Compound; System; Method; Remark; Contribution of the gas-phase electronic energy to Δ‡G at T = 25 °C [kJ/mol]; Continuum solvation term of the activation Gibbs energy ΔG‡ at 25 °C [kJ/mol]; Vibrational zero-point term in the activation Gibbs energy at T = 25 °C [kJ/mol]; Thermal contribution to the activation enthalpy (excluding zero-point energy) at 25 °C [kJ/mol]; −TΔS contribution to ΔG‡ at 25 °C [kJ/mol]
cleavage of the W–O bond by HBr in water for the WO₂(OH)-OWO₂OH cluster model of WO₃; 3 extra explicit H2O, [preassociated etchant] = 1 M, via initial coordination of the entering group to the metal; ωB97M-V/SMD//B3LYP-D4; "this method missed its lab check; the metal has fewer neighbors than in many solids, so may react far more easily than its film; the metal may hold too few waters; ωB97M-V's barriers on metals are below measured ones; forms with a further bridge, which can be much lower, were left out"; 132.8; -93.3; 2.8; -1.6; 2.7